According to a learned potential, on a structure that the potential relaxed and DFT didn't, trigonal Ba$_{3}$TiO$_{6}$ in P3$_{1}$ has a volume by a learned potential, on a structure that it relaxed and DFT didn't of 18.26 Å³ per atom, a formation energy by a learned potential, on a structure that it relaxed and DFT didn't of -2.897 eV per atom and an energy above rivals by a learned potential, on a structure that it relaxed and DFT didn't of 92 meV per atom.